MnPtSe3S in Pm, spins 120° spiral
functional: rev-vdW-DF2
net magnetization: 0.0 μB/atom

Cr8Ru in I4/mmm, +3% biaxial strain in the (001) plane
functional: PBEsol
average volume per atom: 12 A^3/atom

Sc3InN4 in Pm-3m, -1% biaxial strain in the (001) plane
functional: LAK
average volume per atom: 12 A^3/atom

Sr2IrBiO6 in P-1
functional: r2SCAN
remark: not the ground state; doubtful
net magnetization: 0.2 μB/atom

Mg2SnSiN4 in I-42m
functional: PBEsol+D3
m_e*: 0.24 m₀

antiperovskite FeCo3N
functional: LDA
lowest zone-center optical phonon frequency (negative if imaginary): 121.2 cm^-1

Au4Ge in I4/m
functional: PBEsol
density of electronic states g(E) within roughly 0.2 eV on either side of the Fermi level: 0.316 states/eV per atom
Hill shear modulus: 21.67 GPa
E_VRH: 61.98 GPa
elastic constant C11: 170.5 GPa
elastic constant C12: 134.0 GPa
elastic constant C13: 140.1 GPa

Sr2Cr2O5 in Pmmm, on the lattice of Sr2Ti2O5
functional: LDA
calculated band gap E_g: 0.0 eV

Cs2LuInI6 in I4/mmm
functional: PBEsol
calculated band gap E_g: 2.2 eV

TiSiO4 (titanium orthosilicate) in Pmmm, -3% biaxial strain in the (001) plane
functional: PBEsol
calculated band gap E_g: 1.2 eV

YGe3 in Cmcm, -1% biaxial strain in the (100) plane
functional: HSE12s
calculated band gap E_g: 0.0 eV

Cs2LiYI6 in Fm-3m, +1% uniaxial strain along [110]
functional: MS-PBEl
strain energy E_s: 0.283 meV atom⁻¹
uniaxial stress (tension positive): 0.135 GPa

MgCaSTe in Amm2
functional: MS-B86bl
average volume per atom: 28 A^3/atom

MoSiC2 in P-4m2, at 2.5 GPa
functional: AM05
density of electronic states g(E) within roughly 0.2 eV on either side of the Fermi level: 0.663 states/eV per atom
Fermi velocity averaged over the Fermi surface: 3.980 10⁵ m/s

LiVPtCd in F-43m
functional: PET-OMat-S+D3(BJ) (machine-learned potential)
longitudinal sound speed in the polycrystalline material: 4.506 km/s
polycrystalline transverse sound velocity: 1.959 km/s
Θ_D (elastic): 269.9 K

HfGeO4 (hafnium germanate) in I41/a
functional: HSE06
calculated band gap E_g: 6.3 eV

Ru6CoNi3 in P4mm
functional: SOGGA
remark: doubtful: it includes the strain energy of another functional's geometry
ΔH_f: 0.2 eV/atom

Cu3Ag in Pmm2
functional: HSE06
calculated band gap E_g: 0.0 eV

PuGe in Pnma, +0.5% biaxial strain in the (100) plane
functional: PET-OMat-S (machine-learned potential)
remark: doubtful: it relaxed to a cell whose proportions differ from the given one's by over 8%
strain energy E_s: 0.289 meV atom⁻¹
avg. in-plane stress (+ = tension): 0.419 GPa

Cs2PdHgBr6 in I4/mmm, -1% uniaxial strain along [100]
functional: PET-OMat-S (machine-learned potential)
strain energy E_s: 0.089 meV atom⁻¹
uniaxial stress (tension positive): -0.062 GPa

C10H8N2S2 in P21/c, at 1.5 GPa
functional: HSE06+D3
calculated band gap E_g: 3.5 eV

NaRuO3 in P21/m
functional: PBEsol
net magnetization: 0.2 μB/atom

CdSc2Ni in P4/mmm
functional: PBEsol
density of electronic states g(E) within roughly 0.2 eV on either side of the Fermi level: 0.716 states/eV per atom
Fermi velocity averaged over the Fermi surface: 4.233 10⁵ m/s

La2AgSb2O in C2/m
functional: PBEsol
mass density: 7.245 g/cm^3
mean nearest-neighbor separation: 2.582 angstrom
unit-cell edge length a: 15.92 angstrom
unit cell dimension b: 4.452 angstrom
c: 11.51 angstrom
lattice parameter β (conventional cell): 133.5 deg